compound; symmetry; system; functional; remark; result
the reactant complex of the gas-phase ligand exchange Ta(CH3O)5 + Zn(C2H5)2 → Ta(C2H5)(CH3O)4 + Zn(C2H5)(CH3O); -; singlet; r2SCAN-D4//ωB97X-D3(BJ); not checked against measurements; enthalpy change from the free reactants at 298 K -48.2 kJ/mol
crystalline Al₂O₃; R-3c; etch reaction 1/2 Al2O3(s) + 3 HCl(g) + en(g) → AlCl3(en)(g) + 1.5 H2O(g) (en = ethylenediamine); HSE06-D3(BJ)//r2SCAN+rVV10; only r2SCAN+rVV10 has a lab check's verdict; ΔE_rxn per atom removed (overall reaction) -0.49 eV
amorphous 1:3:2 indium-gallium-zinc oxide; -; "O atom (neighbours Ga at 1.84 Å (which has 4 O), Ga at 1.88 Å (4 O), Ga at 1.98 Å (5 O), In at 2.53 Å (6 O); 2.4 Å from the defect) at an O vacancy (charge +2; the missing O was bonded to 1 In, 2 Ga and 1 Zn; nearest metals In at 2.1 Å, Zn at 2.3 Å, Ga at 2.4 Å, Ga at 2.4 Å and In at 2.8 Å), smeared by 1 eV, energy axis anchored to the peak position measured for ZnO"; LAK with a full core hole on r2SCAN geometries; "such values missed their lab check; a learned potential made the glass"; "onset energy of the oxygen K-edge NEXAFS spectrum at the 0.25 Mb level 533.11 eV; spectral centroid E_c of the oxygen K-edge absorption in the range 528 to 548 eV 538.99 eV; position of the 1st of 3 absorption peaks at the O K edge 535.0 eV; photon energy of O K-edge absorption peak 2 of 3 538.1 eV; O K-edge XANES peak position (peak 3 of 3) 542.7 eV"
amorphous 3:1:1 indium-gallium-zinc oxide; -; "O atom (bonded to 3 In and 1 Zn; 3.31 Å from the defect) at interstitial H (charge -1; as H on metal; nearest metals Ga at 1.8 Å, In at 1.9 Å, Zn at 3.0 Å, In at 3.4 Å and In at 3.4 Å)"; HSE06 on r2SCAN geometries; "such values missed their lab check; a learned potential made the glass; usually not the lowest form at this charge"; C_Q(¹⁷O) -2.08 MHz
oxygen vacancy in amorphous In–Ga–Zn–O (In:Ga:Zn = 1:2:1); -; mean of the values at the individual sites; r2SCAN + transition-state theory; "a learned potential made the glass; not checked against measurements; leaves out hops that are too fast for the theory, which lowers the mean"; "common logarithm of the vacancy jump frequency in s⁻¹ over the lowest barrier, charge state +2, at 250 °C 7.1; common logarithm of the vacancy jump frequency in s⁻¹ over the lowest barrier, charge state +2, at 400 °C 8.4"
zinc-blende GaP; F-43m; N on P's site next to Si on Ga's site, charge -1, atom: N with 1 Si at 1.72 Å and 2 Ga at 1.95 Å, part of the defect; r2SCAN; -; ground-state Bader charge of N -1.74 e
a single Ga adatom on bare θ-TaN(0001), ending in Ta; -; -; transition-state theory on rev-vdW-DF2; the same calculation in r2SCAN+rVV10 missed its lab check on barriers; "hopping rate per path in the easiest direction at 25 °C 1.2e+09 s⁻¹; hopping rate per path in the easiest direction at 100 °C 5.6e+09 s⁻¹; hopping rate per path in the easiest direction at 250 °C 3.4e+10 s⁻¹; hopping rate per path in the easiest direction at 400 °C 9e+10 s⁻¹"
amorphous gallium-zinc oxide (2:1 Ga:Zn); -; "H atom (of a hydroxyl; nearest O at 0.966 and 2.19 Å; its O has Ga at 1.88 Å (which has 5 O), Zn at 2.09 Å (5 O)) at interstitial H (charge -1; as a hydroxyl; nearest metals Ga at 2.4 Å, Zn at 2.7 Å, Ga at 2.7 Å, Ga at 3.0 Å and Zn at 3.1 Å)"; HSE06 on r2SCAN geometries; "such values missed their lab check, which had only other elements; a learned potential made the glass; metals trap two of the electrons"; "²H C_Q 0.298 MHz; quadrupole asymmetry parameter η 0.03"
α-quartz SiO₂; P3₂21; Bi-on-Si substitution, charge 0, spin 1/2, about C1 symmetry, nucleus: O with 1 Si at 1.62 Å and 1 Bi at 2.07 Å, 3.94 Å from the atom with the most spin; r2SCAN on HSE06 geometries; -; "¹⁷O quadrupolar coupling constant C_Q -5.59 MHz; Voronoi spin population of the atom 0.244 electrons"
adsorbate-free Mo(110); -; one impact of a neutral 50 eV Ar atom, target at 0 K, bombarded at normal incidence, line of incidence 1.56 and 1.68 Å from two Mo atoms in the top surface plane, depth zero at the highest host atom, negative on the vacuum side; r2SCAN molecular dynamics; one trajectory, not a mean; "rise in potential energy 0.8 fs into the simulation -0.03 eV; rise in potential energy 5 fs into the simulation 0.04 eV; rise in potential energy 9.2 fs into the simulation 0.38 eV; rise in potential energy 13.4 fs into the simulation 1.53 eV; rise in potential energy 17.7 fs into the simulation 5.47 eV; rise in potential energy 22.4 fs into the simulation 16.02 eV"
Mo₃Si; Pm3̄n; Ni in solid solution, chemical potentials bounded by the elemental phases or spontaneous vacancy formation, competing compounds not considered; r2SCAN; "this method missed its lab check; this route is in doubt"; "equilibrium activation energy Q for diffusion via Mo vacancies in the Mo-rich limit, measured from its lowest-energy site 5.37 eV; activation energy for Mo-vacancy-mediated diffusion at equilibrium under Si-rich conditions, referenced to the most stable site 3.50 eV"
AlN(0001) with a 3:4 ratio of adsorbed F to top-layer Al; -; "surface F atom (bonded to H and Al; donating an H bond to Br; level with the adsorbate-free surface's top heavy atom) beside reacted HBr (split into Br (on Al) and H (on F)), adsorbed at a surface density of 1.00 × 10¹⁴ per cm²"; PBEsol ΔSCF on r2SCAN+rVV10 geometries; "its lab check passed, but had no case like this; the slab has an unscreened polarization field; the slab's own field lowers the top's lines by roughly 0.55 eV against the substrate's; other products may be lower"; BE(F 1s) relative to E_vac of the surface prior to adsorption (single-line experimental calibration) 693.52 eV
one adsorbed Pt atom on a (111)-oriented Al substrate compressed by 1.5% along both in-plane directions; -; -; transition-state theory on r2SCAN+rVV10; not checked against measurements; "hopping rate per path in the easiest direction at 25 °C 4.8e+10 s⁻¹; hopping rate per path in the easiest direction at 100 °C 1.1e+11 s⁻¹"
Ru(0001), with a full layer of H in fcc hollows; -; "C atom (in a molecule with no bond to the surface; bonded to H and 2 C; one of 5 alike) of intact adsorbed PhSH, coverage 0.99 per nm²"; PBEsol ΔSCF on r2SCAN+rVV10 geometries; "not checked against measurements; a charge-transfer final state, so the main line may lie higher"; core-level C 1s binding-energy shift (relative to C bonded to H and 2 C in gaseous PhSH, a mean over 5 such atoms, after adding the adsorbate-free surface's work function) -1.04 eV
transition structure for formation of PtClF₅ and BCl₂F via gas-phase ligand exchange of PtF₆ with BCl₃; -; elementary step 1/2, S = 1 spin surface; ωB97X-D3(BJ); -; "magnitude of the imaginary vibrational frequency 113 cm-1; Hirshfeld charge of the first reactant fragment -0.23 e; integrated spin density on the atoms of reactant 1 1.09"
4H-SiC; P6₃mc; vacancy on the C sublattice next to a vanadium-on-Si substitution, at the hexagonal C site and the quasi-cubic Si site, total magnetic moment 0 μB (charge -1) and 1 μB (charge -2), metastable state of charge -1; r2SCAN; may be a broken-symmetry spin state; "configuration-coordinate difference ΔQ between the q = -1 and q = -2 equilibrium geometries 1.11 amu^½ Å; largest atom displacement on changing charge state, -1/-2 0.12 Å"
ZrSiO4; I41/amd; Pd on Zr's site; r2SCAN; -; "d_NN(Pd–O) at q = -3 2.22 Å; Pd dopant offset from the lattice site at q = -3 0.01 Å"
aqueous cleavage of the Si-O bond of SiF-O at a bridgehead of the cage Si(OSiH2O)3SiH (a cluster model of SiO2) by HF2⁻; -; 3 additional explicit H₂O, etchant at 1 mol L⁻¹, associative reaction path; r2SCAN-D4/SMD//B3LYP-D4; "this method missed its lab check; the change with temperature is unreliable"; log10 of the Eyring rate constant per bond (s⁻¹) at 80 °C and 1 M etchant 4.9
CH₃OH on the Rh(211) surface at a hexafluoroacetylacetonate precoverage of 1.7 nm⁻²; -; 1.78 nm² cell, hfac: hexafluoroacetylacetonate; rev-vdW-DF2; "this method missed its lab check on clean surfaces; the layer has a lower arrangement that the search missed; the search may have missed a lower arrangement of the layer; the clean surface's cell may differ in width"; ΔΔE_ads vs. clean surface (positive = weaker binding) -0.39 eV
gaseous MnCp(CO)2(N2); -; name: dicarbonyl(cyclopentadienyl)(dinitrogen)manganese; ωB97X-D3(BJ); -; "charge on the Mn atom from Hirshfeld population analysis (HPA) 0.03 e; Hirshfeld fragment charge of Cp 0.06 e; charge per CO ligand (Hirshfeld) -0.05 e; Hirshfeld charge on the N₂ ligand 0.02 e"
GaN; P63mc; interstitial Cu at the threading screw (c-type) dislocation, Burgers vector [0001], line along [0001], lowest core structure found, one defect per 10.4 Å of line; r2SCAN; -; "Cu nearest-neighbour distance at the dislocation core (q = +1) 1.80 Å; Löwdin charge on Cu at the dislocation core in charge state +1 1.00 e; distance of the lowest-energy site from the dislocation core centre, charge state +1 1.0 Å; Voronoi excess volume, before segregation, of its most favourable core site at charge +1 0.1 %"
C₂H₅* → C₂H₄* + H* on Ir(100); -; -; harmonic transition-state theory on r2SCAN+rVV10//rev-vdW-DF2; the same calculation in rev-vdW-DF2 missed its lab check on barriers; "base-10 logarithm of the forward reaction rate constant in s⁻¹ at 200 °C 11.1; base-10 logarithm of the forward reaction rate constant in s⁻¹ at 300 °C 11.3; base-10 logarithm of the forward reaction rate constant in s⁻¹ at 400 °C 11.4; log10(k_rev/s⁻¹) at 300 °C, per site at unit coverages 4.9"
bixbyite In₂O₃; Ia3̄; Mg-on-In substitution next to a Hf-on-In substitution, charge +1, spin 1/2, on the In site with 6 O at a mean 2.18 Å and the In site with 6 O at a mean 2.19 Å, about C1 symmetry, nucleus: In with 5 O at 2.09 to 2.19 Å, 2.58 Å from the atom with the most spin; DD-PBE0 on HSE06 geometries; the isotropic part lacks core polarization; "isotropic hyperfine coupling constant a_iso for ¹¹⁵In -210 MHz; ¹¹⁵In anisotropic HF coupling A_aniso (A∥ = A_iso + 2A_aniso) 1.68 MHz"
amorphous gallium-zinc oxide (1:1 Ga:Zn); -; "O atom (bonded to 2 Ga and 1 Zn; 2.96 Å from the defect) at an O vacancy holding one H (charge -1; as H on metal; the missing O was bonded to 1 Ga and 3 Zn; nearest metals Ga at 1.8 Å, Zn at 2.6 Å, Zn at 2.6 Å, Zn at 2.7 Å and Ga at 2.8 Å)"; HSE06 on r2SCAN geometries; "such values missed their lab check; a learned potential made the glass; metals trap two of the electrons; includes a lasting rearrangement of the glass"; C_Q(¹⁷O) 6.11 MHz